First-principles data

| compound | symmetry | case | method | remark | vacancy trapping energy of interstitial argon neglecting zero-point energy (positive when trapping is favorable) [eV] | Ar–vacancy binding energy (relative to interstitial Ar, positive for attraction, with r2SCAN ZPE correction) [eV] |
|---|---|---|---|---|---|---|
| TiSi2 | No. 70 | V_Ti–Ar complex, 4 Ti and 10 Si around Ar, with one Si hop giving V_Si + Si_Ti | PBEsol on rescaled r²SCAN geometries | not checked against measurements; the small cell strains the interstitial, raising its energy | 3.34 | 3.34 |